First-principles data

- Hf₂Ag₃In₂ in C2/m: r²SCAN unscreened plasma energy of free electrons 3.58 eV, least unscreened plasma energy over polarisations 3.23 eV, lowest plasmon 12.11 eV, plasmonic quality −ε1/ε2 at 633 nm 0.03, sunlight absorbed by an opaque piece 41 %, daylight through a 10 nm film 21 %